Simulation summary

| Formula | System | Method | Remark | Result |
|---|---|---|---|---|
| ZrO₂ (polar orthorhombic Pca2₁) doped with Cr on 12.5% of the cation sublattice and charge-balanced by vacancies on 3.12% of O sites | zero stress, one Zr₂₈Cr₄O₆₂ SQS supercell, best unconstrained minimum-energy path found for switching 32 f.u. | HSE06 on r²SCAN+rVV10 geometries | not checked against measurements; the saddle is unconfirmed | energy barrier to polarisation reversal, ΔEb 43.9 meV per formula unit |
| Hf₀.₅Zr₀.₅O₂ (polar orthorhombic Pca2₁) doped with Bi on 18.8% of the cation sublattice and charge-balanced by vacancies on 4.69% of O sites | unstressed, one Hf₁₃Zr₁₃Bi₆O₆₁ SQS, uniform polarization inversion, SA-type oxygen displacement across the cation planes, Pbcm structure on the path | PBEsol | not checked against measurements | energy barrier to polarisation reversal, ΔEb 127.6 meV per formula unit; energy offset of the reversed-polarization state from the starting state, without dopant migration 16.9 meV per formula unit; c-axis spontaneous polarization, half the polarization change on switching 61.1 μC cm⁻² |
| polar orthorhombic (Pca21) ZrO2 with Ge on 3.12% of the cation sites and uncompensated vacancies on 1.56% of the O sites | stress-free, one quasi-random Zr31GeO63 cell, uniform polarization reversal with the polar and spacer layers swapping roles | r²SCAN | not checked against measurements; the band's highest image may be no saddle | energy barrier to polarisation reversal, ΔEb 44.1 meV per formula unit |
| Hf₀.₅Zr₀.₅O₂ (polar orthorhombic Pca2₁) doped with Bi on 12.5% of the cation sublattice and charge-balanced by vacancies on 3.12% of O sites | unstressed, one Hf₁₄Zr₁₄Bi₄O₆₂ SQS, uniform polarization inversion, SA-type oxygen displacement across the cation planes, Pbcm structure on the path | r²SCAN | not checked against measurements | energy barrier to polarisation reversal, ΔEb 175.5 meV per formula unit; energy offset of the reversed-polarization state from the starting state, without dopant migration 35.5 meV per formula unit; c-axis spontaneous polarization, half the polarization change on switching 72.1 μC cm⁻² |